Computed values

formula	symmetry	system	method	remark	result
PtSSe	P21/m	-	rSCAN	doubtful: the average over energy may be far from the value at the Fermi level itself, and can even change the other way	density of states within about 0.4 eV of the Fermi level 0.163 states/eV per atom
orthorhombic Se	Pbam	-	RPBE	doubtful	density of states within about 0.4 eV of the Fermi level 0.421 states/eV per atom
cubic Ta6SnSb	Pm-3	-	DFT-PBEsol	doubtful	density of states within about 0.4 eV of the Fermi level 0.679 states/eV per atom
tetragonal TiNbCuAl5	P4/mmm	neutral vacant copper site (VCu), 32-atom cell	DFT-PBEsol	-	density of states within about 0.4 eV of the Fermi level 0.707 states/eV per atom
orthorhombic Li7Sn2	Cmmm	neutral lithium on the tin site (LiSn) (next to 13 Li and 1 Sn), 36-atom cell	DFT (LDA)	-	density of states within about 0.4 eV of the Fermi level 0.217 states/eV per atom
Ta4Nb2N3	C2/m	Sb substituting for Ta, 25% Sb	DFT-r2SCAN	-	density of states within about 0.4 eV of the Fermi level 0.311 states/eV per atom
MoAlB MAB phase	-	chlorine atom occupying a boron lattice site (ClB), 1 in 10	r2SCAN+D3(BJ)	-	density of states within about 0.4 eV of the Fermi level 0.245 states/eV per atom
A15 Nb3Si	Pm-3n	-	DFT-PBEsol	doubtful: the average over energy may be far from the value at the Fermi level itself, and can even change the other way	density of states within about 0.4 eV of the Fermi level 1.012 states/eV per atom
Au5Sn	R32	Pd substituting for Au (next to 10 Au and 2 Sn), 20% Pd	LAK	-	density of states within about 0.4 eV of the Fermi level 0.309 states/eV per atom
tetragonal BaSrBiSb5	P4/mmm	-	LDA (VWN)	doubtful	density of states within about 0.4 eV of the Fermi level 0.600 states/eV per atom
monoclinic Pt3IrSi4	Cm	-	WC	-	density of states within about 0.4 eV of the Fermi level 0.230 states/eV per atom
rhombohedral Hf5C2N3	R-3m	silicon atom occupying a carbon lattice site (SiC), 16.7% Si	DFT-PBE	-	density of states within about 0.4 eV of the Fermi level 0.257 states/eV per atom
Ga4AlN3P2	Cm	Si substituting for N (next to 3 Al and 1 Ga), 1 in 9	DFT-r2SCAN	-	density of states within about 0.4 eV of the Fermi level 0.105 states/eV per atom
orthorhombic AgAl3	Cmmm	-	optB88-vdW	-	density of states within about 0.4 eV of the Fermi level 0.352 states/eV per atom
PbGeSi4	P3m1	neutral Si vacancy (site 2 of 4), 24-atom cell	DFT-r2SCAN	-	density of states within about 0.4 eV of the Fermi level 0.211 states/eV per atom
hexagonal Ti6BSn2	P-62m	aluminum atom occupying a tin lattice site (AlSn), 1 in 6	DFT (LDA)	-	density of states within about 0.4 eV of the Fermi level 0.900 states/eV per atom
cubic Mg2Sn	-	-	SCAN	-	density of states within about 0.4 eV of the Fermi level 0.098 states/eV per atom
tetragonal Hf2Ti6CN7	I4/mmm	neutral vacant hafnium site (VHf), 32-atom cell	DFT-PBEsol	-	density of states within about 0.4 eV of the Fermi level 0.339 states/eV per atom
NbWS3Se	P3m1	Mo substituting for Nb, 1 in 4	DFT (LDA)	doubtful	density of states within about 0.4 eV of the Fermi level 0.328 states/eV per atom
Hf2V2S3Se5	-	freestanding sheet	DFT-r2SCAN	-	density of states within about 0.4 eV of the Fermi level 0.316 states/eV per atom; spin polarisation near the Fermi level 69.10 %; largest spin moment on one atom 1.304 μB
NbMoC2	P-3m1	neutral C interstitial, 36-atom cell	DFT-PBEsol	-	density of states within about 0.4 eV of the Fermi level 0.499 states/eV per atom
tetragonal K2InAl	I-4m2	-	DFT-PBE	-	density of states within about 0.4 eV of the Fermi level 0.144 states/eV per atom
rhombohedral TiNiSi4	R-3m	-	LAK	-	density of states within about 0.4 eV of the Fermi level 0.326 states/eV per atom
NbMoS2Se2	P3m1	Cl substituting for Se (next to 3 Mo), 1 in 8	rev-vdW-DF2	doubtful: the average over energy may be far from the value at the Fermi level itself, and can even change the other way	density of states within about 0.4 eV of the Fermi level 0.449 states/eV per atom